Computed values

α-cristobalite SiO2(101) with 4.9 NH2 per nm², etch step (*O)2Si(OH)2 + H2O(g) + H2O(g) → (*O)Si(OH)3 + *OH + H2O(g) (H2O breaking the Si-O back bond, with a second H2O as the proton's relay; once the site has reacted with 1 H2O), 1.63 nm² cell / HSE06-D3(BJ)//r2SCAN+rVV10 (remark: r2SCAN+rVV10 missed its lab check on barriers; a higher saddle may lie on the way; a lower path may exist; the surface is metastable, as it has a lower form) / ΔE‡ relative to the adsorbed reactants: 1.12 eV / barrier height relative to the separated reactants: 0.05 eV / reverse barrier height measured from the adsorbed product state: 0.61 eV
amorphous SiBCN network in which 8% of the atoms are hydrogen (simulation cell Si<sub>28</sub>B<sub>24</sub>N<sub>54</sub>C<sub>8</sub>H<sub>10</sub>), reaction B-C + CH3OH → B-OCH3 + H-C of one molecule with one B-C bond, for the bond with the lowest-energy transition state found / r2SCAN on r2SCAN+rVV10 geometries (remark: barely checked against measurements; the glass is a bond-switching model; this glass's gap and easiest reactions may be those of defects; probably about 0.2 eV too low, to judge by coupled cluster on molecules; the molecule may have easier ways to react) / E<sub>act</sub> with respect to the molecule's most favorable state next to the bond: 1.54 eV